r²SCAN run on amorphous In-Zn mixed oxide with a molar In-to-Zn ratio of 2:1, O atom (neighbours Zn at 1.97 Å (which has 4 O), Zn at 2.02 Å (5 O), In at 2.13 Å (6 O), In at 2.17 Å (6 O)), defect-free, quenched sample 5 (remark: not checked against measurements; a learned potential made the glass) finished: initial-state O 1s core-level binding energy shift relative to the O average in the defect-free film = 0.10 eV
r²SCAN run on amorphous In-Ga-Zn oxide (In:Ga:Zn = 3:1:1), O atom (bonded to 1 In and 2 Ga; 3.44 Å from the defect) at interstitial H (charge +1; as a hydroxyl; nearest metals In at 2.5 Å, Ga at 2.6 Å, Zn at 2.6 Å, In at 2.6 Å and In at 2.7 Å) (remark: not checked against measurements; a learned potential made the glass; without the cell's charged background, about 0.2 eV higher per unit of positive charge; with the core hole its sign may differ) finished: initial-state O 1s core-level binding energy shift relative to the O average in the defect-free film = 0.19 eV, O 1s binding energy shift in the initial-state approximation, relative to the same atom without the defect = 0.17 eV
r²SCAN run on amorphous In-Ga mixed oxide with a molar In-to-Ga ratio of 3:1, O atom (bonded to 3 In and 1 Ga; 3.71 Å from the defect) (the lower in shift of 2 such) at interstitial H (charge -1; as a hydroxyl; nearest metals Ga at 2.3 Å, In at 2.6 Å, In at 2.8 Å, Ga at 3.0 Å and In at 3.3 Å) (remark: not checked against measurements; a learned potential made the glass; the structure isn't a minimum in HSE06; it may ionize in a larger cell; metals trap two of the electrons, and in HSE06 such forms are almost never as stable as charge +1; includes a lasting rearrangement of the glass; without the cell's charged background, about 0.2 eV higher per unit of positive charge; with the core hole its sign may differ) finished: initial-state O 1s core-level binding energy shift relative to the O average in the defect-free film = 0.23 eV, O 1s binding energy shift in the initial-state approximation, relative to the same atom without the defect = 0.01 eV
r²SCAN run on amorphous Ga2O3, O atom (bonded to 3 Ga; 3.46 Å from the defect) at interstitial H (charge -1; as H on metal; nearest metals Ga at 1.6 Å, Ga at 1.8 Å, Ga at 3.3 Å, Ga at 3.3 Å and Ga at 3.4 Å) (remark: not checked against measurements; a learned potential made the glass; usually not the lowest form at this charge; without the cell's charged background, about 0.2 eV higher per unit of positive charge; with the core hole its sign may differ) finished: initial-state O 1s core-level binding energy shift relative to the O average in the defect-free film = 0.10 eV, O 1s binding energy shift in the initial-state approximation, relative to the same atom without the defect = -0.18 eV